Calculated properties

Compound; Symmetry; Functional; Result
Sc₄Ru₃Pt; R-3m, rhombohedral; r2SCAN meta-GGA; resistivity times mean free path along worst axis 9.98 ×10⁻¹⁶ Ω m²
Ca₃RhIn₃Ge₂; P-62m, hexagonal; r2SCAN meta-GGA; "elastic constant (C11) 108 GPa; elastic constant (C12) 42.3 GPa; elastic constant (C13) 44.3 GPa; elastic constant (C33) 108 GPa; elastic constant (C44) 51.7 GPa"
RbCu₂TaTe₄; Ama2, orthorhombic; r2SCAN+rVV10; "elastic constant (C11) 47.5 GPa; elastic constant (C12) 9.6 GPa; elastic constant (C13) 13.3 GPa; elastic constant (C22) 33.2 GPa; elastic constant (C23) 17.6 GPa; elastic constant (C33) 57.6 GPa"
Ba3RhZn; Pmmn; r2SCAN+rVV10; "nearest neighbours (Rh–Zn) 2.48 Å; nearest neighbours (Ba–Rh) 3.13 Å"